We ran HSE06 on Sc3S4 [Cmmm] and found that its computed electronic band gap is 0.00 eV.

When NbTe4 [#124] (+2.25% uniaxial strain along [001]) is calculated with HSEsol, the computed electronic band gap is 0.00 eV. In experiments on unstrained NbTe4 (P4/mcc), the band gap is 0 eV (metallic, no gap).